DFT results

IrPtAg2Cu6 (Pm) was studied in HSE06 (remark: doubtful), where its formation energy referenced to the R3m phases of PtAgCu3 and IrAgCu3 equals 7.357 meV atom⁻¹.